According to r²SCAN, tetragonal lanthanum rhodium germanide LaRhGe3 (I4mm, No. 107) has a near-Fermi-level density of states (DOS, window half-width ≈ 0.2 eV) of 0.297 states/eV per atom. According to MACE-MPA-0 (machine-learned potential), monoclinic IrNi2CuPtAl5 (Cm, No. 8) has an arithmetic mean of the Voigt and Reuss shear moduli of 64.25 GPa, an E_VRH of 167.2 GPa, a maximum zone-centre vibrational frequency of the computational cell of 348.3 1/cm, a ΔH_mix relative to IrNi2Cu2Al5 (Cm) and IrNi2Pt2Al5 (Cm) of 9.327 meV per atom, a ν_VRH of 0.301 and a polycrystalline longitudinal elastic wave velocity vl of 5.282 km s⁻¹. According to GGA-PBEsol, a tetragonal Ti2CN(110) slab (P4/mmm, No. 123) (4.2 Å thick) has a mean NN distance of 2.056 Å, a geometric slab thickness excluding atomic radii of 2.205 Å and a separation of the closest pair of atoms of 2.022 Å. At the GGA-PBE level, a trigonal gallium aluminum nitride GaAlN2(11-20) slab (P3m1, No. 156) (6.3 Å thick) shows an ionization potential (IP) of 5.83 eV. According to PET-OMAD-S (machine-learned potential), an alpha-ZrSi(100) slab (3.5 Å thick) has a γ_surf of 2.39 J/m². At the MACE-MPA-0 (machine-learned potential) level, the Cl(Te) defect in rhombohedral Sn2S3Te (R-3m, No. 166) (1-in-4 replacement) shows a substitution energy of -1.15 eV. According to GGA-PBEsol, a CsCl-type NiAl(110) slab (8.1 Å thick) has a near-Fermi-level density of states (DOS, window half-width ≈ 0.2 eV) of 0.511 states/eV per atom. According to GGA-PBEsol, a rhombohedral intermetallic Fe3Ni2(0001) slab (R-3m, No. 166) (4.0 Å thick) has a γ_surf of 2.56 J/m². According to GGA-PBE, the neutral Va(Si) defect (next to 1 Mo, 5 Si, 3 V and 1 W) in orthorhombic vanadium tungsten molybdenum silicide VWMoSi6 (Fmm2, No. 42) (27 atoms per supercell) has an average outward breathing displacement of the defect's nearest neighbours of 0.000 Å and a largest displacement of a host atom of 0.090 Å. According to DFT-LDA, monoclinic Mg2GeO2Se2 (Cm, No. 8) has a volume per atom of 19.4 Å³ per atom. At the revPBE level, the (100) surface of HfSiO4 (Pmn21) (7.5 Å film) shows an E_vac − E_CBM of 2.40 eV. At the PET-OMat-S (machine-learned potential) level, Re2Ni4GaAl (C2/m) shows a volume per atom of 12.6 Å³ per atom.